First-principles data

crystal; system; method; remark; result
In-Ga-Zn oxide (amorphous, 2:2:1 metal atomic ratio); "Ga atom (bonded to 6 O; 3.62 Å from the defect) at interstitial H (charge +1; as a hydroxyl; nearest metals In at 2.5 Å, In at 2.7 Å, In at 2.7 Å, In at 2.7 Å and Zn at 2.7 Å)"; HSE06 on r²SCAN geometries; "such values missed their lab check; a learned potential made the glass; includes a lasting rearrangement of the glass"; C_Q (e²qQ/h) of ⁷¹Ga -9.7 MHz
amorphous InGaZnO4; "Ga atom (neighbours O at 1.88, 1.92, 2.00 and 2.14 Å; H at 1.60 Å; nearest metal Ga at 3.06 Å; 1.6 Å from the defect) at interstitial H (charge -1; as H on metal; nearest metals Ga at 1.6 Å, Ga at 2.6 Å, In at 2.7 Å, Zn at 2.9 Å and Ga at 3.0 Å)"; HSE06 on r²SCAN geometries; "such values missed their lab check; a learned potential made the glass; usually not the lowest form at this charge"; "C_Q (e²qQ/h) of ⁷¹Ga -29.1 MHz; η (EFG) 0.22"
non-crystalline Ga2O3; Ga atom (bonded to 5 O at 1.84 to 2.11 Å), defect-free, quenched sample 3; r²SCAN with semicore states; "such values missed their lab check; a learned potential made the glass"; C_Q (e²qQ/h) of ⁷¹Ga -14.5 MHz
In-Ga-Zn oxide (amorphous, 3:1:1 metal atomic ratio); "Ga atom (bonded to 5 O; to 4 O without the defect; 2.54 Å from the defect) at interstitial H (charge +1; as a hydroxyl; nearest metals Ga at 2.5 Å, Zn at 2.6 Å, In at 2.7 Å, In at 2.9 Å and In at 3.1 Å)"; HSE06 on r²SCAN geometries; "such values missed their lab check; a learned potential made the glass"; C_Q (e²qQ/h) of ⁷¹Ga -23.3 MHz
In-Ga-Zn oxide (amorphous, 10:1:1 metal atomic ratio); "Ga atom (bonded to 4 O and 1 H; to 5 O without the defect; 1.75 Å from the defect) at an O vacancy holding two H (charge 0; as two H on metals; the missing O was bonded to 2 In, 1 Ga and 1 Zn; nearest metals Ga at 2.2 Å, Zn at 2.2 Å, In at 2.2 Å, In at 2.3 Å and In at 3.6 Å)"; r²SCAN; "such values missed their lab check; a learned potential made the glass"; "C_Q (e²qQ/h) of ⁷¹Ga 14.1 MHz; η (EFG) 0.31"
In-Ga-Zn oxide (amorphous, 1:1:4 metal atomic ratio); "Ga atom (bonded to 4 O; 3.45 Å from the defect) at interstitial H (charge -1; as H on metal; nearest metals Ga at 1.6 Å, Zn at 2.6 Å, Zn at 2.9 Å, Zn at 3.0 Å and Zn at 3.0 Å)"; HSE06 on r²SCAN geometries; "such values missed their lab check; a learned potential made the glass; usually not the lowest form at this charge"; C_Q (e²qQ/h) of ⁷¹Ga -9.6 MHz
In-Ga-Zn oxide (amorphous, 2:1:1 metal atomic ratio); "Ga atom (bonded to 4 O; 3.99 Å from the defect) at an O vacancy holding one H (charge +1; as H on metal; the missing O was bonded to 3 In and 1 Zn; nearest metals In at 1.9 Å, In at 2.2 Å, In at 2.3 Å, Ga at 3.5 Å and Zn at 3.5 Å)"; LAK on r²SCAN geometries; "such values missed their lab check; a learned potential made the glass; includes a lasting rearrangement of the glass"; C_Q (e²qQ/h) of ⁷¹Ga 18.1 MHz
amorphous gallium zinc oxide with an atomic Ga:Zn ratio of 5:1; "Ga atom (bonded to 4 O; 3.87 Å from the defect) at an O vacancy holding one H (charge +1; as H on metal; the missing O was bonded to 3 Ga; nearest metals Ga at 1.7 Å, Ga at 1.8 Å, Ga at 2.2 Å, Ga at 3.5 Å and Ga at 3.5 Å)"; HSE06 on r²SCAN geometries; "such values missed their lab check; a learned potential made the glass"; C_Q (e²qQ/h) of ⁷¹Ga 24.2 MHz
amorphous In-Ga-Zn oxide (In:Ga:Zn = 1:1:2); "Ga atom (bonded to 4 O; 3.52 Å from the defect) at interstitial H (charge -1; as H on metal; nearest metals Zn at 1.7 Å, Ga at 1.7 Å, Zn at 2.9 Å, Zn at 3.0 Å and In at 3.3 Å)"; HSE06 on r²SCAN geometries; "such values missed their lab check; a learned potential made the glass; usually not the lowest form at this charge; includes a lasting rearrangement of the glass"; C_Q (e²qQ/h) of ⁷¹Ga 8.1 MHz
In-Ga-Zn oxide (amorphous, 1:3:6 metal atomic ratio); "Ga atom (bonded to 4 O; 2.50 Å from the defect) at interstitial H (charge +1; as a hydroxyl; nearest metals Zn at 2.4 Å, Ga at 2.4 Å, Ga at 2.5 Å, Ga at 2.5 Å and Zn at 2.6 Å)"; HSE06 on r²SCAN geometries; "such values missed their lab check; a learned potential made the glass; includes a lasting rearrangement of the glass"; C_Q (e²qQ/h) of ⁷¹Ga 23.5 MHz
amorphous In-Ga-Zn oxide (In:Ga:Zn = 1:3:2); Ga atom (bonded to 4 O at 1.80 to 1.84 Å), defect-free, quenched sample 1; r²SCAN; "such values missed their lab check; a learned potential made the glass"; "C_Q (e²qQ/h) of ⁷¹Ga 8.7 MHz; η (EFG) 0.82"
amorphous indium gallium oxide with an atomic In:Ga ratio of 1:1; "Ga atom (bonded to 5 O; 3.48 Å from the defect) at an O vacancy holding one H (charge +1; as H on metal; the missing O was bonded to 2 In and 2 Ga; nearest metals In at 2.2 Å, Ga at 2.4 Å, Ga at 2.4 Å, In at 2.8 Å and Ga at 3.4 Å)"; LAK on r²SCAN geometries; "such values missed their lab check; a learned potential made the glass"; C_Q (e²qQ/h) of ⁷¹Ga 28.3 MHz
amorphous gallium zinc oxide with an atomic Ga:Zn ratio of 1:1; "Ga atom (bonded to 4 O; 3.99 Å from the defect) at interstitial H (charge +1; as a hydroxyl; nearest metals Ga at 2.4 Å, Ga at 2.4 Å, Ga at 2.9 Å, Ga at 3.1 Å and Ga at 3.7 Å)"; LAK on r²SCAN geometries; "such values missed their lab check; a learned potential made the glass"; C_Q (e²qQ/h) of ⁷¹Ga 14.5 MHz
In-Ga-Zn oxide (amorphous, 1:2:1 metal atomic ratio); "Ga atom (bonded to 5 O; 2.43 Å from the defect) at interstitial H (charge +1; as a hydroxyl; nearest metals Ga at 2.4 Å, Ga at 2.4 Å, Zn at 2.4 Å, Ga at 2.7 Å and Zn at 2.8 Å)"; HSE06 on r²SCAN geometries; "such values missed their lab check; a learned potential made the glass"; C_Q (e²qQ/h) of ⁷¹Ga 14.4 MHz
In-Ga-Zn oxide (amorphous, 2:1:2 metal atomic ratio); Ga atom (bonded to 4 O at 1.78 to 1.86 Å), defect-free, quenched sample 4; LAK on r²SCAN geometries; "such values missed their lab check; a learned potential made the glass"; C_Q (e²qQ/h) of ⁷¹Ga -15.7 MHz
amorphous In-Ga-Zn oxide (In:Ga:Zn = 4:2:3); "Ga atom (bonded to 4 O; 2.88 Å from the defect) at interstitial H (charge -1; as a hydroxyl; nearest metals In at 2.4 Å, In at 2.5 Å, Ga at 2.9 Å, Ga at 2.9 Å and In at 3.1 Å)"; HSE06 on r²SCAN geometries; "such values missed their lab check; a learned potential made the glass; it may ionize in a larger cell; metals trap two of the electrons, and in HSE06 such forms are almost never as stable as charge +1; includes a lasting rearrangement of the glass"; C_Q (e²qQ/h) of ⁷¹Ga 22.7 MHz
amorphous gallium zinc oxide with an atomic Ga:Zn ratio of 2:1; Ga atom (bonded to 4 O at 1.83 to 1.89 Å), defect-free, quenched sample 2; r²SCAN with semicore states; "such values missed their lab check; a learned potential made the glass"; C_Q (e²qQ/h) of ⁷¹Ga -14.5 MHz
In-Ga-Zn oxide (amorphous, 3:1:2 metal atomic ratio); "Ga atom (neighbours O at 1.94, 1.99, 1.99, 2.11 and 2.13 Å; H at 1.71 Å; nearest metal Ga at 2.87 Å; 1.71 Å from the defect) at an O vacancy holding two H (charge 0; as two H on metals; the missing O was bonded to 2 In and 1 Ga; nearest metals In at 1.8 Å, Ga at 2.1 Å, In at 2.4 Å, Ga at 3.1 Å and Zn at 3.4 Å)"; r²SCAN; "such values missed their lab check; a learned potential made the glass; includes a lasting rearrangement of the glass; the sign means little, as η is near 1"; "C_Q (e²qQ/h) of ⁷¹Ga 9.5 MHz; η (EFG) 0.90"
amorphous In-Ga oxide (In:Ga = 1:5); Ga atom (bonded to 5 O at 1.85 to 2.07 Å) (the lower in coupling of 2 such), defect-free, quenched sample 1; LAK on r²SCAN geometries; "such values missed their lab check; a learned potential made the glass"; C_Q (e²qQ/h) of ⁷¹Ga -22.0 MHz
amorphous Ga-Zn oxide (Ga:Zn = 1:2); Ga atom (bonded to 4 O at 1.81 to 1.89 Å), defect-free, quenched sample 2; r²SCAN with semicore states; "such values missed their lab check; a learned potential made the glass"; C_Q (e²qQ/h) of ⁷¹Ga -8.3 MHz
amorphous In-Ga oxide (In:Ga = 3:1); Ga atom (bonded to 4 O at 1.83 to 1.91 Å) (the lower in coupling of 2 such), defect-free, quenched sample 3; r²SCAN; "such values missed their lab check; a learned potential made the glass; the sign means little, as η is near 1"; "C_Q (e²qQ/h) of ⁷¹Ga -8.9 MHz; η (EFG) 0.96"